Computed values

Q: What does PBEsol ΔSCF on r2SCAN+rVV10 geometries give for a C atom (in a molecule with no bond to the surface; bonded to 3 H and C; one of 3 alike) of intact adsorbed tBuOH on a-SiO₂ functionalized with OH at 4.1 groups/nm² (at a coverage of 0.69/nm²) (remark: its lab check passed, but had no case like this; one small patch, and a learned potential made the glass; the surface is metastable, as it has a lower form)?
A: The C 1s core ionization energy (relative to the vacuum level of the surface with no adsorbate, calibrated using one experimental peak) is 290.39 eV.

Task: estimate the r2SCAN ΔSCF on r2SCAN+rVV10 geometries result for a C atom (in C4H10O2P; bonded to 2 H, C and P) of reacted BuPO3H2 (split into C4H10O2P (on W) and OH (on W)) on bare W(110) (coverage 0.67 per nm²) (remark: its lab check passed, but had no case like this; other products may be lower).
Answer: EB(C 1s) (EF = 0, calibrated to one experimental line) 284.80 eV

Task: estimate the r2SCAN ΔSCF on r2SCAN+rVV10 geometries result for a C atom (bonded to 3 H and Al; one of 3 alike) of intact adsorbed AlMe3 on AlN(101̄0) fully covered with Al-OH and N-H groups (one OH per top Al, one H per top N) (at a coverage of 1.08/nm²) (remark: its lab check passed, but had no case like this; the surface is metastable, as it has a lower form).
Answer: C 1s core ionization energy (relative to the vacuum level of the surface with no adsorbate, calibrated using one experimental peak) 287.48 eV

Task: estimate the r2SCAN ΔSCF on r2SCAN+rVV10 geometries result for a C atom (in C3H9Si; bonded to 3 H and Si; one of 3 alike) of the adsorbed product of the step SiMe3(NMe2) → SiMe3* + NMe2* on clean (110) surface of InAs (at a coverage of 0.64/nm²) (remark: its lab check passed, but had no case like this; the product may have lower forms).
Answer: C 1s core ionization energy (relative to the vacuum level of the surface with no adsorbate, calibrated using one experimental peak) 288.79 eV

Q: What does PBEsol ΔSCF on r2SCAN+rVV10 geometries give for a C atom (bonded to H and 2 C, and to 2 Ru of the surface) of intact adsorbed Mo(C6H6)2 on uncovered (0001) face of ruthenium (at a coverage of 0.99/nm²) (remark: its lab check passed, but had no case like this; partly dissociated, with a bond stretched by over 18%; at best metastable, as a reacted form is lower)?
A: The EB(C 1s) (EF = 0, calibrated to one experimental line) is 284.79 eV.

Q: What does r2SCAN ΔSCF on r2SCAN+rVV10 geometries give for a C atom (bonded to 3 H and C; one of 2 alike) of intact adsorbed AlMe2(OiPr) on β-Si3N4(0001) with 6.0 OH and 6.0 NH per nm² (coverage 0.67 per nm²) (remark: its lab check passed, but had no case like this; the surface is metastable, as it has a lower form)?
A: The C 1s core ionization energy (relative to the vacuum level of the surface with no adsorbate, calibrated using one experimental peak) is 289.97 eV.

Q: What does PBEsol ΔSCF on r2SCAN+rVV10 geometries give for a C atom (bonded to 3 H and C) of intact adsorbed EtOH on HfO₂ (amorphous, 6.7 surface F per nm²) (at a coverage of 0.84/nm²) (remark: its lab check passed, but had no case like this; one small patch, and a learned potential made the glass; the surface is metastable, as it has a lower form; a bond of the surface opens)?
A: The C 1s core ionization energy (relative to the vacuum level of the surface with no adsorbate, calibrated using one experimental peak) is 290.81 eV.

Task: estimate the RPBE ΔSCF on r2SCAN+rVV10 geometries result for a C atom (bonded to 2 H and C, and to 2 Co of the surface) of intact adsorbed AlEt3 on uncovered (0001) face of cobalt (at a coverage of 1.19/nm²) (remark: its lab check passed, but had no case like this; partly dissociated, with a bond stretched by over 18%; at best metastable, as a reacted form is lower).
Answer: EB(C 1s) (EF = 0, calibrated to one experimental line) 284.19 eV

Task: estimate the PBEsol ΔSCF on r2SCAN+rVV10 geometries result for a C atom (bonded to H, N and C) of intact adsorbed pyrrole on hydroxylated (1̄11) face of monoclinic-phase ZrO₂ bearing 4.5 bridging OH groups per square nanometer (at a coverage of 0.75/nm²) (remark: its lab check passed, but had no case like this).
Answer: C 1s core ionization energy (relative to the vacuum level of the surface with no adsorbate, calibrated using one experimental peak) 290.02 eV

Q: What does PBEsol ΔSCF on r2SCAN+rVV10 geometries give for a C atom (in C7H9; bonded to H and 2 C; C-C 1.39 to 1.40 Å) of the adsorbed product of the step Ru(EtCp)2 → Ru(EtCp)* + EtCp* on Ir(111)-(2×2)-O (θ = 1/4, fcc sites) (at a coverage of 0.98/nm²) (remark: its lab check passed, but had no case like this; the product may have lower forms)?
A: The EB(C 1s) (EF = 0, calibrated to one experimental line) is 283.83 eV.

Task: estimate the HSE06 ΔSCF on r2SCAN+rVV10 geometries result for a C atom (in C4H13N2OZr; bonded to 3 H and N; one of 4 alike) of the adsorbed product of the step O-Zr(NMe2)3* + H2O → O-Zr(NMe2)2(OH)* + HNMe2 (earlier: Zr(NMe2)4 binds at O-H and loses NMe2 as HNMe2) on a-InGaZnO₄ functionalized with OH at 6.9 groups/nm² (at a coverage of 0.86/nm²) (remark: its lab check passed, but had no case like this; one small patch, and a learned potential made the glass; the surface is metastable, as it has a lower form; the product may have lower forms).
Answer: C 1s core ionization energy (relative to the vacuum level of the surface with no adsorbate, calibrated using one experimental peak) 290.64 eV

Task: estimate the HSE06 ΔSCF on r2SCAN+rVV10 geometries result for a C atom (in C3H9Si; bonded to 3 H and Si; one of 3 alike) of reacted SiMe3Cl (split into C3H9Si (on O) and Cl (on Al)) on bare α-Al2O3(1-102) (coverage 0.82 per nm²) (remark: its lab check passed, but had no case like this; other products may be lower).
Answer: C 1s core ionization energy (relative to the vacuum level of the surface with no adsorbate, calibrated using one experimental peak) 289.55 eV

Q: What does HSE06 ΔSCF on r2SCAN+rVV10 geometries give for a C atom (in C4H12NSi; bonded to 2 H, N and C; one of 2 alike) of the adsorbed product of the step O-H* + SiH2(NEt2)2 → O-SiH2(NEt2)* + HNEt2 on hydroxylated wurtzite ZnO(10-10), with 3.0 terminal OH, 3.0 bridging OH and 3.0 H2O per nm² (coverage 0.75 per nm²) (remark: its lab check passed, but had no case like this; the product may have lower forms)?
A: The C 1s core ionization energy (relative to the vacuum level of the surface with no adsorbate, calibrated using one experimental peak) is 290.18 eV.

Q: What does PBEsol ΔSCF on r2SCAN+rVV10 geometries give for a surface C atom (bonded to 3 C, and to B of the adsorbate; 0.1 Å above the adsorbate-free surface's top heavy atom) beside reacted BCl3 (split into BCl2 (on C) and Cl (on C)) on hydrogen-free diamond(100) (2×1) symmetric-dimer surface (at a coverage of 0.99/nm²) (remark: its lab check passed, but had no case like this; other products may be lower)?
A: The C 1s core ionization energy (relative to the vacuum level of the surface with no adsorbate, calibrated using one experimental peak) is 290.63 eV and the ΔBE(C 1s) vs. the substrate peak is -0.43 eV.

Q: What does PBEsol ΔSCF on r2SCAN+rVV10 geometries give for a C atom (in C2H6In; bonded to 3 H and In; C-In 2.23 Å) of reacted InMe3 (split into C2H6In (on In and P) and CH3 (on P)) on clean (110) surface of InP (at a coverage of 0.68/nm²) (remark: its lab check passed, but had no case like this; other products may be lower)?
A: The C 1s core ionization energy (relative to the vacuum level of the surface with no adsorbate, calibrated using one experimental peak) is 288.26 eV.

Q: What does r2SCAN ΔSCF on r2SCAN+rVV10 geometries give for a C atom (bonded to H and 2 C, and to N of the surface) of intact adsorbed RuCp2 on bare GaN(10-10) (coverage 1.01 per nm²) (remark: its lab check passed, but had no case like this; partly dissociated, with a bond stretched by over 18%)?
A: The C 1s core ionization energy (relative to the vacuum level of the surface with no adsorbate, calibrated using one experimental peak) is 290.58 eV.

Q: What does PBEsol ΔSCF on r2SCAN+rVV10 geometries give for a C atom (bonded to 3 H and C; one of 3 alike) of intact adsorbed GaEt3 on distorted, bare (100) slab of cubic TaN (at a coverage of 0.65/nm²) (remark: its lab check passed, but had no case like this; the thin slab distorts; the surface is metastable, as it has a lower form; the slab is probably too thin, so it may be 0.4 eV off)?
A: The EB(C 1s) (EF = 0, calibrated to one experimental line) is 285.32 eV.

Task: estimate the r2SCAN ΔSCF on r2SCAN+rVV10 geometries result for a C atom (in C7H18NSi, which has no bond to the surface; bonded to 2 H and 2 C; one of 2 alike) of reacted trimethyl(pyrrolidino)silane (turned into C7H18NSi (with H from the slab, with no bond to the surface)) on anatase TiO₂(001) hydroxylated to 4.7 terminal OH groups/nm² (at a coverage of 0.78/nm²) (remark: its lab check passed, but had no case like this; the real surface's full reconstruction is left out; other products may be lower).
Answer: C 1s core ionization energy (relative to the vacuum level of the surface with no adsorbate, calibrated using one experimental peak) 290.94 eV

Q: What does RPBE ΔSCF on r2SCAN+rVV10 geometries give for a C atom (in C2H4; bonded to 2 H and C, and to Al of the surface; one of 2 alike) of the adsorbed product of the step Et* → CH2=CH2* + H* (earlier: Et is adsorbed alone) on uncovered (111) face of aluminum (at a coverage of 0.91/nm²) (remark: its lab check passed, but had no case like this; the product may have lower forms)?
A: The EB(C 1s) (EF = 0, calibrated to one experimental line) is 283.16 eV.

Q: What does PBEsol ΔSCF on r2SCAN+rVV10 geometries give for a C atom (bonded to O and 2 C, and to Ti of the surface) of intact adsorbed hexafluoroacetylacetone (enol) on TiN(111) with a complete NH monolayer at the would-be N positions (at a coverage of 1.08/nm²) (remark: its lab check passed, but had no case like this; an idealized termination; a bond of the surface opens)?
A: The EB(C 1s) (EF = 0, calibrated to one experimental line) is 285.69 eV.

Task: estimate the RPBE ΔSCF on r2SCAN+rVV10 geometries result for a C atom (bonded to H, O and 2 C; C-O 1.42 Å, C-C 1.52 Å) of intact adsorbed Ti(OiPr)4 on uncovered (111) face of copper (at a coverage of 0.67/nm²) (remark: its lab check passed, but had no case like this; the hole is probably overscreened in this small cell; a charge-transfer final state, so the main line may lie higher).
Answer: EB(C 1s) (EF = 0, calibrated to one experimental line) 287.89 eV

Task: estimate the r2SCAN ΔSCF on r2SCAN+rVV10 geometries result for a C atom (bonded to 3 H and C; one of 4 alike) of intact adsorbed Si(OEt)4 on bare Ge(100), with buckled dimers (p(2×2)) (coverage 0.78 per nm²) (remark: its lab check passed, but had no case like this).
Answer: C 1s core ionization energy (relative to the vacuum level of the surface with no adsorbate, calibrated using one experimental peak) 289.93 eV

Q: What does HSE06 ΔSCF on r2SCAN+rVV10 geometries give for a C atom (in C6H16NSi; bonded to H, N and 2 C; C-N 1.51 Å, C-C 1.52 to 1.53 Å) of reacted SiH3(NiPr2) (split into C6H16NSi (on Ga and O) and H (on Ga)) on bare β-Ga2O3(010) (coverage 0.73 per nm²) (remark: its lab check passed, but had no case like this; the surface is metastable, as it has a lower form; other products may be lower)?
A: The C 1s core ionization energy (relative to the vacuum level of the surface with no adsorbate, calibrated using one experimental peak) is 291.41 eV.

Q: What does PBEsol ΔSCF on r2SCAN+rVV10 geometries give for a C atom (in CO2; bonded to 2 O, and to Si of the surface) of reacted CO2 (inserted into a surface Si-Si bond) on Si(100)-(2×1), with one NH2 and one H on each dimer, and every NH2 on the same side of the row (coverage 0.85 per nm²) (remark: other products may be lower; less sure, as electrons probably drifted into a level that the hole pulls down)?
A: The C 1s core ionization energy (relative to the vacuum level of the surface with no adsorbate, calibrated using one experimental peak) is 291.48 eV.

Task: estimate the PBEsol ΔSCF on r2SCAN+rVV10 geometries result for a C atom (in CO; bonded to O, and to 3 Pt of the surface) of the adsorbed product of the step W(CO)6 → W(CO)5* + CO* on uncovered (111) face of platinum (at a coverage of 0.94/nm²) (remark: its lab check passed, but had no case like this; the program warned about the relaxation's electronic state; the product may have lower forms).
Answer: EB(C 1s) (EF = 0, calibrated to one experimental line) 285.84 eV

Task: estimate the r2SCAN ΔSCF on r2SCAN+rVV10 geometries result for a C atom (in C9H24HfN3; bonded to 2 H, N and C; one of 3 alike) of the adsorbed product of the step O-H* + Hf(NEtMe)4 → O-Hf(NEtMe)3* + HNEtMe on hexagonal La₂O₃(0001) hydroxylated to 10.0 OH groups/nm² (at a coverage of 0.83/nm²) (remark: its lab check passed, but had no case like this; one of several forms of this termination; the surface is metastable, as it has a lower form; the product may have lower forms; a little less sure, as it converged slowly).
Answer: C 1s core ionization energy (relative to the vacuum level of the surface with no adsorbate, calibrated using one experimental peak) 289.41 eV

Task: estimate the r2SCAN ΔSCF on r2SCAN+rVV10 geometries result for a C atom (bonded to O and 2 C, and to Mo of the surface; one of 2 alike) of intact adsorbed 2,2,6,6-tetramethyl-3,5-heptanedione (enol) on bare Mo(110) (coverage 0.65 per nm²) (remark: its lab check passed, but had no case like this).
Answer: EB(C 1s) (EF = 0, calibrated to one experimental line) 285.15 eV